Calculated properties

Formula & Symmetry & Case & Method & ρ_ph(300 K) in the ab plane [μΩ cm] & Phonon-limited resistivity along the c axis at 300 K [μΩ cm] & λ_ep & 300 K electron mean free path [nm] \\
\hline
hexagonal NbNi₆Si (niobium nickel silicide) & P-6m2 & in the NbNi₆Ga lattice & GGA-PBEsol & 37.53 & 10.87 & 0.135 & 10.11 \\
rhombohedral BaZn₂Si (barium zinc silicide) & R-3m & in the BaCu₂Si lattice & r²SCAN & 32.37 & 42.79 & 0.737 & 4.158 \\